DFT results

In2Al4PAs5 (P3m1), Be substituting for Al (next to 2 Al, 3 As and 3 P), 1 in 12 by GGA-PBEsol -> substitution energy 1.12 eV
Si5C3Ge2 (Cm, monoclinic), point defect P_Si (site 5 of 5), 1 in 15 by PET-MAD-S 1.6 (machine-learned potential) -> substitution energy 0.14 eV